Relaxed structures from a DFT study of Mn at the coincidence interface of Ir(111) with Ti(0001)

They can include metastable forms and reference structures, such as a clean host or a free molecule. Learned potentials proposed many of the starting structures, and made any amorphous part.

A slab (Ir95MnTi52, net moment 18 μB), relaxed in r2SCAN with the first 29 atoms held:
148
Lattice="10.8748 0 0 -5.4374 9.4178 0 0 0 33.02" pbc="T T F"
Ti -0.003 6.283 13.247
Ti 9.043 0.296 13.292
Ti 1.164 1.442 13.292
Ti 4.13 2.063 13.284
Ti 7.022 2.554 13.284
Ti -1.007 3.311 13.296
Ti 2.098 4.223 13.311
Ti 5.151 4.813 13.284
Ti -2.836 5.494 13.311
Ti 3.072 6.899 13.296
Ti 6.096 7.692 13.292
Ti -2.074 8.638 13.296
Ti 0.731 9.131 13.311
Ir 4.12 0.722 15.404
Ir 6.867 0.849 15.409
Ir 2.732 3.05 15.409
Ir 5.435 3.143 15.382
Ir 0.083 3.153 15.443
Ir 8.189 3.216 15.404
Ir -1.328 5.503 15.405
Ir 1.335 5.525 15.405
Ir 3.995 5.492 15.404
Ir 6.705 5.531 15.409
Ir -2.756 7.773 15.443
Ir -0.016 7.82 15.405
Ir 2.665 7.922 15.443
Ir 1.378 0.697 15.53
Ir 9.582 0.853 15.53
Ir 5.344 7.88 15.53
Ti 2.896 0.737 6.529
Ti 5.83 1.444 6.531
Ti 8.769 2.14 6.529
Ti 0.82 2.892 6.495
Ti 3.762 3.63 6.53
Ti 6.692 4.328 6.53
Ti -1.263 5.058 6.498
Ti 1.67 5.795 6.498
Ti 4.618 6.523 6.529
Ti -3.352 7.246 6.496
Ti -0.435 7.967 6.499
Ti 2.505 8.682 6.497
Ti 5.428 9.411 6.511
Ti -0.009 6.272 8.647
Ti 9.199 0.436 8.679
Ti 1.207 1.217 8.679
Ti 4.16 1.93 8.685
Ti 7.106 2.639 8.684
Ti -0.859 3.376 8.658
Ti 2.057 4.093 8.655
Ti 5.019 4.832 8.684
Ti -2.93 5.573 8.655
Ti 2.925 6.985 8.658
Ti 5.879 7.747 8.679
Ti -2.094 8.458 8.659
Ti 0.846 9.153 8.655
Ti 2.871 0.744 11.038
Ti 5.809 1.418 11.046
Ti 8.787 2.118 11.037
Ti 0.835 2.971 11.013
Ti 3.752 3.675 11.047
Ti 6.734 4.328 11.047
Ti -1.247 5.036 10.996
Ti 1.69 5.827 10.996
Ti 4.637 6.556 11.038
Ti -3.29 7.206 11.013
Ti -0.46 7.975 10.996
Ti 2.439 8.659 11.011
Ti 5.433 9.417 11.075
Ir 5.451 0.017 17.705
Ir 8.162 0.047 17.728
Ir 1.39 2.331 17.725
Ir 4.094 2.349 17.708
Ir -1.351 2.399 17.73
Ir 6.795 2.379 17.722
Ir 0.018 4.713 17.701
Ir 2.72 4.693 17.703
Ir 5.417 4.704 17.708
Ir 8.135 4.72 17.704
Ir -1.373 7.051 17.699
Ir 1.348 7.086 17.7
Ir 4.036 7.059 17.727
Ir 6.755 7.054 17.726
Ir -2.693 9.392 17.728
Ir -0.001 0.004 17.758
Ir 0.006 1.577 19.933
Ir 2.727 1.559 19.924
Ir 5.442 1.57 19.929
Ir 8.165 1.589 19.935
Ir -1.357 3.944 19.92
Ir 1.359 3.922 19.921
Ir 4.069 3.922 19.918
Ir 6.792 3.941 19.929
Ir -2.725 6.289 19.921
Ir -0.001 6.283 19.919
Ir 2.703 6.277 19.921
Ir 5.418 6.282 19.924
Ir -4.077 8.632 19.941
Ir -1.349 8.626 19.921
Ir 1.364 8.638 19.921
Ir 4.074 8.637 19.933
Ir 4.086 0.793 22.134
Ir 9.507 0.795 22.14
Ir 2.716 3.14 22.146
Ir 5.433 3.145 22.144
Ir 4.078 5.498 22.146
Ir 6.796 5.491 22.136
Ir 1.361 0.786 22.156
Ir 6.796 0.785 22.15
Ir 0 3.145 22.151
Ir 8.156 3.148 22.15
Ir -1.361 5.5 22.15
Ir 1.358 5.499 22.151
Ir -2.719 7.852 22.156
Ir -0.004 7.852 22.15
Ir 2.718 7.851 22.151
Ir 5.437 7.852 22.156
Ir 5.432 0.009 24.349
Ir 8.161 0.011 24.348
Ir 4.081 2.35 24.346
Ir 9.513 2.353 24.348
Ir 5.442 4.715 24.347
Ir 8.146 4.718 24.348
Ir 1.36 2.341 24.364
Ir 6.796 2.36 24.36
Ir -0.002 4.714 24.358
Ir 2.72 4.709 24.355
Ir -4.079 7.087 24.384
Ir -1.373 7.076 24.366
Ir 1.358 7.068 24.358
Ir 4.091 7.075 24.363
Ir -5.422 9.413 24.383
Ir -2.733 9.412 24.383
Ir -0.008 1.614 26.523
Ir 2.725 1.61 26.524
Ir 5.425 1.566 26.523
Ir 8.17 1.567 26.523
Ir -1.364 3.928 26.53
Ir 1.357 3.922 26.529
Ir 4.079 3.925 26.529
Ir 6.796 3.945 26.523
Ir -2.689 6.259 26.525
Ir -0.003 6.284 26.53
Ir 2.725 6.284 26.529
Ir 5.408 6.259 26.523
Ir -1.321 8.626 26.524
Ir 1.362 8.639 26.532
Ir 4.04 8.624 26.524
Mn -4.078 8.637 26.762

A slab (Ir96MnTi52, net moment 11.4 μB), relaxed in r2SCAN with the first 29 atoms held:
149
Lattice="10.8748 0 0 -5.4374 9.4178 0 0 0 33.02" pbc="T T F"
Ti -0.003 6.283 13.247
Ti 9.043 0.296 13.292
Ti 1.164 1.442 13.292
Ti 4.13 2.063 13.284
Ti 7.022 2.554 13.284
Ti -1.007 3.311 13.296
Ti 2.098 4.223 13.311
Ti 5.151 4.813 13.284
Ti -2.836 5.494 13.311
Ti 3.072 6.899 13.296
Ti 6.096 7.692 13.292
Ti -2.074 8.638 13.296
Ti 0.731 9.131 13.311
Ir 4.12 0.722 15.404
Ir 6.867 0.849 15.409
Ir 2.732 3.05 15.409
Ir 5.435 3.143 15.382
Ir 0.083 3.153 15.443
Ir 8.189 3.216 15.404
Ir -1.328 5.503 15.405
Ir 1.335 5.525 15.405
Ir 3.995 5.492 15.404
Ir 6.705 5.531 15.409
Ir -2.756 7.773 15.443
Ir -0.016 7.82 15.405
Ir 2.665 7.922 15.443
Ir 1.378 0.697 15.53
Ir 9.582 0.853 15.53
Ir 5.344 7.88 15.53
Mn 7.361 1.732 4.699
Ti -1.273 5.037 6.435
Ti -0.415 8.046 6.449
Ti 10.813 0.01 6.476
Ti 2.824 0.708 6.531
Ti 0.896 2.902 6.489
Ti 3.795 3.663 6.477
Ti 6.741 4.169 6.466
Ti 1.619 5.845 6.515
Ti 2.467 8.814 6.463
Ti 4.65 6.558 6.576
Ti -3.287 7.213 6.559
Ti 5.777 1.425 6.75
Ti 8.846 2.145 6.779
Ti 2.114 4.146 8.631
Ti 5.077 4.797 8.649
Ti -2.932 5.473 8.636
Ti -0.101 6.311 8.61
Ti 2.918 7.01 8.639
Ti 1.125 1.217 8.673
Ti 4.02 1.976 8.728
Ti -0.744 3.48 8.716
Ti 5.938 7.795 8.691
Ti -2.017 8.508 8.669
Ti 0.877 9.072 8.728
Ti 9.223 0.328 8.764
Ti 7.084 2.668 8.829
Ti 2.846 0.736 11.039
Ti 5.771 1.394 11.022
Ti 8.838 2.118 11.005
Ti 0.88 2.981 11.011
Ti 3.769 3.7 11.044
Ti -1.244 5.043 11.001
Ti 1.67 5.835 10.98
Ti 4.631 6.558 11.018
Ti -3.268 7.189 11.003
Ti -0.461 7.961 11.011
Ti 2.441 8.651 11.027
Ti 6.727 4.364 11.054
Ti -5.424 9.411 11.085
Ir 5.452 0.02 17.704
Ir 8.163 0.049 17.728
Ir 1.39 2.333 17.727
Ir -1.349 2.401 17.729
Ir 4.094 2.35 17.708
Ir 6.796 2.382 17.708
Ir 0.019 4.715 17.701
Ir 2.721 4.696 17.704
Ir 5.418 4.707 17.708
Ir 8.136 4.723 17.705
Ir -1.372 7.053 17.702
Ir 1.348 7.088 17.701
Ir 4.036 7.061 17.73
Ir 6.755 7.056 17.727
Ir -2.691 9.395 17.729
Ir -0.001 0.007 17.76
Ir 0.005 1.582 19.936
Ir 2.732 1.563 19.927
Ir 5.447 1.576 19.921
Ir 8.163 1.595 19.927
Ir -1.357 3.947 19.923
Ir 1.36 3.925 19.924
Ir 4.073 3.925 19.921
Ir 6.794 3.941 19.921
Ir -2.724 6.29 19.924
Ir 0 6.287 19.921
Ir 2.705 6.28 19.923
Ir 5.419 6.284 19.928
Ir -4.075 8.635 19.936
Ir -1.346 8.632 19.923
Ir 1.366 8.644 19.924
Ir 4.073 8.643 19.936
Ir 4.082 0.794 22.147
Ir 6.798 0.794 22.148
Ir 2.719 3.148 22.148
Ir 5.438 3.148 22.142
Ir 8.155 3.151 22.148
Ir 4.078 5.5 22.148
Ir 6.798 5.503 22.148
Ir 1.363 0.793 22.152
Ir 9.515 0.796 22.152
Ir 0.001 3.152 22.152
Ir -1.358 5.503 22.151
Ir 1.36 5.503 22.151
Ir -2.714 7.855 22.152
Ir 0.001 7.856 22.151
Ir 2.717 7.855 22.152
Ir 5.437 7.855 22.152
Ir 0.001 0.01 24.358
Ir 2.722 0.009 24.358
Ir 5.441 0.01 24.359
Ir 8.157 0.011 24.359
Ir -1.358 2.367 24.359
Ir 1.362 2.364 24.359
Ir 4.081 2.363 24.358
Ir 6.798 2.366 24.357
Ir -2.719 4.72 24.36
Ir 0.001 4.719 24.362
Ir 2.719 4.717 24.359
Ir 5.437 4.718 24.358
Ir -4.077 7.073 24.36
Ir -1.357 7.073 24.362
Ir 1.36 7.072 24.362
Ir 4.078 7.072 24.359
Ir 0.003 1.58 26.53
Ir 2.721 1.579 26.53
Ir 5.442 1.58 26.53
Ir 8.159 1.58 26.53
Ir -1.359 3.935 26.531
Ir 1.36 3.933 26.532
Ir 4.08 3.932 26.529
Ir 6.798 3.936 26.529
Ir -2.717 6.291 26.532
Ir 0.002 6.289 26.533
Ir 2.722 6.286 26.532
Ir 5.439 6.289 26.53
Ir -4.075 8.643 26.53
Ir -1.356 8.645 26.532
Ir 1.364 8.642 26.532
Ir 4.081 8.643 26.53

A slab (Ir96MnTi52, net moment 11.4 μB), relaxed in r2SCAN with the first 29 atoms held:
149
Lattice="10.8748 0 0 -5.4374 9.4178 0 0 0 33.02" pbc="T T F"
Ti -0.003 6.283 13.247
Ti 9.043 0.296 13.292
Ti 1.164 1.442 13.292
Ti 4.13 2.063 13.284
Ti 7.022 2.554 13.284
Ti -1.007 3.311 13.296
Ti 2.098 4.223 13.311
Ti 5.151 4.813 13.284
Ti -2.836 5.494 13.311
Ti 3.072 6.899 13.296
Ti 6.096 7.692 13.292
Ti -2.074 8.638 13.296
Ti 0.731 9.131 13.311
Ir 4.12 0.722 15.404
Ir 6.867 0.849 15.409
Ir 2.732 3.05 15.409
Ir 5.435 3.143 15.382
Ir 0.083 3.153 15.443
Ir 8.189 3.216 15.404
Ir -1.328 5.503 15.405
Ir 1.335 5.525 15.405
Ir 3.995 5.492 15.404
Ir 6.705 5.531 15.409
Ir -2.756 7.773 15.443
Ir -0.016 7.82 15.405
Ir 2.665 7.922 15.443
Ir 1.378 0.697 15.53
Ir 9.582 0.853 15.53
Ir 5.344 7.88 15.53
Mn 5.248 3.917 4.7
Ti 1.689 5.823 6.439
Ti -3.369 7.228 6.442
Ti 2.927 0.801 6.476
Ti 5.789 1.602 6.492
Ti 8.71 2.152 6.479
Ti 0.747 2.862 6.495
Ti -1.178 5.075 6.495
Ti 4.665 6.353 6.457
Ti -0.493 8.008 6.512
Ti 2.531 8.714 6.571
Ti -5.398 9.379 6.56
Ti 3.696 3.621 6.756
Ti 6.779 4.331 6.759
Ti -0.946 3.369 8.645
Ti 0.05 6.332 8.626
Ti 2.986 6.924 8.626
Ti -2.189 8.495 8.626
Ti 0.806 9.195 8.633
Ti 9.26 0.504 8.694
Ti 1.283 1.253 8.678
Ti 1.911 4.142 8.697
Ti -2.821 5.676 8.707
Ti 5.854 7.662 8.655
Ti 4.178 1.857 8.759
Ti 7.132 2.535 8.761
Ti 5.027 4.86 8.819
Ti 8.81 2.117 11.05
Ti 0.808 2.962 11.012
Ti 3.716 3.663 11.019
Ti 6.779 4.326 11.021
Ti -1.203 5.045 10.992
Ti 1.701 5.852 10.994
Ti 4.623 6.589 11.043
Ti -3.298 7.215 11.011
Ti -0.482 7.988 10.979
Ti 2.427 8.662 10.982
Ti 2.871 0.732 11.051
Ti 5.814 1.409 11.057
Ti -5.422 9.405 11.076
Ir 5.451 0.017 17.704
Ir 8.162 0.047 17.727
Ir 1.389 2.331 17.728
Ir 4.093 2.348 17.707
Ir -1.35 2.399 17.729
Ir 6.795 2.379 17.708
Ir 0.018 4.713 17.701
Ir 2.72 4.694 17.704
Ir 5.417 4.704 17.708
Ir 8.135 4.72 17.704
Ir -1.373 7.051 17.701
Ir 1.348 7.086 17.701
Ir 4.036 7.059 17.729
Ir 6.754 7.054 17.727
Ir -2.692 9.392 17.729
Ir -0.002 0.004 17.76
Ir 0.003 1.578 19.936
Ir 2.73 1.56 19.926
Ir 5.446 1.572 19.921
Ir 8.161 1.592 19.927
Ir -1.359 3.944 19.923
Ir 1.359 3.922 19.923
Ir 4.071 3.922 19.92
Ir 6.793 3.937 19.921
Ir -2.725 6.287 19.924
Ir -0.001 6.283 19.921
Ir 2.703 6.277 19.923
Ir 5.418 6.28 19.927
Ir -4.077 8.632 19.936
Ir -1.347 8.629 19.923
Ir 1.365 8.641 19.924
Ir 4.072 8.64 19.936
Ir 4.08 0.789 22.147
Ir 6.796 0.789 22.147
Ir 2.717 3.143 22.148
Ir 5.436 3.144 22.142
Ir 8.153 3.146 22.147
Ir 4.076 5.496 22.147
Ir 6.795 5.499 22.147
Ir 1.361 0.789 22.151
Ir 9.513 0.792 22.152
Ir -0.001 3.147 22.151
Ir -1.36 5.498 22.151
Ir 1.358 5.498 22.151
Ir -2.716 7.85 22.152
Ir -0.001 7.852 22.151
Ir 2.714 7.85 22.152
Ir 5.435 7.85 22.152
Ir -0.001 0.005 24.358
Ir 2.72 0.004 24.358
Ir 5.438 0.005 24.359
Ir 8.155 0.006 24.359
Ir -1.361 2.362 24.358
Ir 1.359 2.359 24.359
Ir 4.078 2.358 24.357
Ir 6.796 2.361 24.357
Ir -2.721 4.715 24.359
Ir -0.001 4.714 24.361
Ir 2.717 4.712 24.359
Ir 5.435 4.713 24.357
Ir -4.08 7.067 24.359
Ir -1.359 7.068 24.361
Ir 1.358 7.067 24.361
Ir 4.075 7.067 24.358
Ir 0 1.574 26.53
Ir 2.719 1.573 26.529
Ir 5.44 1.574 26.529
Ir 8.157 1.574 26.529
Ir -1.361 3.929 26.531
Ir 1.357 3.927 26.531
Ir 4.077 3.927 26.529
Ir 6.795 3.93 26.529
Ir -2.719 6.286 26.532
Ir 0 6.283 26.532
Ir 2.719 6.281 26.531
Ir 5.436 6.284 26.529
Ir -4.078 8.638 26.529
Ir -1.358 8.639 26.531
Ir 1.362 8.636 26.532
Ir 4.078 8.637 26.53

A slab (Ir96MnTi52, net moment 8 μB), relaxed in r2SCAN with the first 29 atoms held:
149
Lattice="10.8748 0 0 -5.4374 9.4178 0 0 0 33.02" pbc="T T F"
Ti -0.003 6.283 13.247
Ti 9.043 0.296 13.292
Ti 1.164 1.442 13.292
Ti 4.13 2.063 13.284
Ti 7.022 2.554 13.284
Ti -1.007 3.311 13.296
Ti 2.098 4.223 13.311
Ti 5.151 4.813 13.284
Ti -2.836 5.494 13.311
Ti 3.072 6.899 13.296
Ti 6.096 7.692 13.292
Ti -2.074 8.638 13.296
Ti 0.731 9.131 13.311
Ir 4.12 0.722 15.404
Ir 6.867 0.849 15.409
Ir 2.732 3.05 15.409
Ir 5.435 3.143 15.382
Ir 0.083 3.153 15.443
Ir 8.189 3.216 15.404
Ir -1.328 5.503 15.405
Ir 1.335 5.525 15.405
Ir 3.995 5.492 15.404
Ir 6.705 5.531 15.409
Ir -2.756 7.773 15.443
Ir -0.016 7.82 15.405
Ir 2.665 7.922 15.443
Ir 1.378 0.697 15.53
Ir 9.582 0.853 15.53
Ir 5.344 7.88 15.53
Mn 7.352 1.808 4.654
Ti -1.256 5.053 6.442
Ti -0.4 8.002 6.443
Ti 2.468 8.842 6.434
Ti 2.845 0.737 6.537
Ti 0.861 2.904 6.508
Ti 3.772 3.649 6.479
Ti 6.742 4.175 6.466
Ti 1.634 5.829 6.506
Ti 4.663 6.532 6.548
Ti -3.313 7.222 6.52
Ti 5.383 9.397 6.481
Ti 5.767 1.443 6.696
Ti 8.847 2.164 6.733
Ti 2.115 4.137 8.647
Ti 5.063 4.798 8.649
Ti -2.936 5.501 8.625
Ti -0.076 6.306 8.627
Ti 2.926 7.023 8.618
Ti -2.025 8.495 8.646
Ti 9.22 0.354 8.74
Ti 1.125 1.212 8.676
Ti 4.043 1.98 8.722
Ti -0.77 3.484 8.711
Ti 5.929 7.777 8.686
Ti 0.865 9.088 8.697
Ti 7.09 2.658 8.802
Ti 2.847 0.734 11.038
Ti 5.784 1.4 11.034
Ti 8.823 2.116 11.021
Ti 0.871 2.981 11.014
Ti 3.768 3.694 11.049
Ti 6.731 4.359 11.049
Ti -1.248 5.045 11.004
Ti 1.68 5.838 10.981
Ti 4.629 6.555 11.018
Ti -3.268 7.195 11.002
Ti -0.465 7.972 11.007
Ti 2.439 8.653 11.015
Ti -5.432 9.412 11.085
Ir 5.451 0.018 17.704
Ir 8.162 0.047 17.728
Ir 1.389 2.331 17.727
Ir 4.093 2.348 17.708
Ir -1.35 2.399 17.729
Ir 6.795 2.38 17.708
Ir 0.018 4.713 17.701
Ir 2.72 4.694 17.704
Ir 5.417 4.705 17.708
Ir 8.135 4.721 17.704
Ir -1.373 7.051 17.701
Ir 1.348 7.087 17.701
Ir 4.036 7.059 17.73
Ir 6.754 7.054 17.727
Ir -2.692 9.393 17.729
Ir -0.002 0.005 17.76
Ir 0.004 1.578 19.936
Ir 2.73 1.56 19.927
Ir 5.446 1.573 19.921
Ir 8.162 1.592 19.927
Ir -1.359 3.944 19.923
Ir 1.359 3.922 19.924
Ir 4.071 3.922 19.921
Ir 6.793 3.938 19.921
Ir -2.725 6.287 19.924
Ir -0.001 6.283 19.921
Ir 2.703 6.277 19.923
Ir 5.418 6.28 19.927
Ir -4.077 8.632 19.936
Ir -1.347 8.629 19.923
Ir 1.365 8.641 19.924
Ir 4.072 8.64 19.936
Ir 4.08 0.79 22.147
Ir 6.796 0.789 22.148
Ir 2.717 3.144 22.148
Ir 5.436 3.144 22.142
Ir 8.153 3.147 22.147
Ir 4.076 5.496 22.148
Ir 6.795 5.499 22.148
Ir 1.361 0.789 22.152
Ir 9.513 0.792 22.152
Ir -0.001 3.147 22.152
Ir -1.36 5.499 22.151
Ir 1.358 5.499 22.151
Ir -2.716 7.851 22.152
Ir -0.001 7.852 22.151
Ir 2.715 7.851 22.152
Ir 5.435 7.85 22.152
Ir -0.001 0.006 24.358
Ir 2.72 0.004 24.358
Ir 5.438 0.005 24.359
Ir 8.155 0.006 24.359
Ir -1.361 2.362 24.359
Ir 1.359 2.359 24.359
Ir 4.079 2.358 24.357
Ir 6.796 2.361 24.357
Ir -2.721 4.716 24.36
Ir -0.001 4.715 24.361
Ir 2.717 4.712 24.359
Ir 5.435 4.713 24.357
Ir -4.08 7.068 24.359
Ir -1.359 7.068 24.361
Ir 1.358 7.067 24.361
Ir 4.075 7.067 24.358
Ir 0 1.575 26.53
Ir 2.719 1.574 26.529
Ir 5.44 1.575 26.529
Ir 8.157 1.575 26.53
Ir -1.361 3.93 26.531
Ir 1.357 3.928 26.532
Ir 4.078 3.927 26.529
Ir 6.795 3.931 26.529
Ir -2.719 6.287 26.532
Ir 0 6.284 26.532
Ir 2.719 6.281 26.531
Ir 5.437 6.284 26.529
Ir -4.078 8.638 26.53
Ir -1.358 8.64 26.531
Ir 1.362 8.637 26.532
Ir 4.078 8.638 26.53
